Simulation summary

Compound	Space group	System	Functional	Remark	Result
Sr4Pt5Cd	C2/m, No. 12	-	DFT-PBEsol	-	formation energy -0.73 eV/atom
Zn5Sn3VN9	P21, No. 4	-	DFT-HSE06	-	calculated band gap 2.19 eV
FeAuO2	R-3m, No. 166	-	r2SCAN+U	-	calculated least direct gap 0.76 eV; calculated band gap with spin-orbit coupling 0.57 eV
HgAsP	P41212, No. 92	-	DFT-HSE06	-	calculated band gap 1.03 eV
Al4Si	I4/m, No. 87	-	DFT-r2SCAN	-	volume 15.4 Å³/atom
Nb3P	I-4, No. 82	-	phonons alone in r2SCAN, at 300 K	-	mean free path of electrons at 300 K in r2SCAN, with any correction for spin-orbit coupling 1.3 nm; phonon-limited resistivity at 300 K 260.82 μΩ cm
palmierite-type Ba3Nb2O8	R-3m	-	DFT-r2SCAN	-	density 5.32 g/cm³; energy above competing phases 24 meV/atom; cohesive energy 6.37 eV/atom
In2Sn(10-12)	P-3m1, No. 164	-	r2SCAN+rVV10	-	work function 4.18 eV
Re7Ir	Pmma	-	DFT-r2SCAN	-	shear modulus 196 GPa; Young's modulus 504 GPa
TbReCo	P3m1, No. 156	-	DFT-r2SCAN	4f moments left out	largest atomic moment 1.82 μB; magnetisation 0.00 T; size of the spin polarisation at Fermi level 0.00 %; lead of parallel spins over the best other order -12 meV per magnetic atom
double perovskite Sr2VMoO6	-	-	DFT-r2SCAN	-	shear modulus 106 GPa; Young's modulus 266 GPa
cubic perovskite BaNbO3	Pm-3m, No. 221	-	r2SCAN+rVV10	-	bulk modulus 190 GPa
Be15FeO16	Cm	-	r2SCAN+U	-	shear modulus 129 GPa; Young's modulus 323 GPa
Zr3SnO8	I-42m, No. 121	-	DFT-r2SCAN	-	magnetic moment 0.00 μB/atom
AlCr(BO3)2	R-3	temperature: 300	Boltzmann equation in r2SCAN+U	-	mean width of the phonons, as a share of their frequency, at 300 K by the Boltzmann equation in r2SCAN+U 0.56 %; share of the lattice thermal conductivity that is tunnelling between modes at 300 K by the Boltzmann equation in r2SCAN+U 0.81 %
Fe5Co2Sn	R-3m, No. 166	-	DFT-PBEsol	-	phonon-limited resistivity at 300 K along the best direction 7.58 μΩ cm; mean spin polarisation of a current that phonons alone scatter 87 %; size of the mean spin polarisation of a current that phonons alone scatter 87 %; largest spin polarisation along any direction of a current that phonons alone scatter 92 %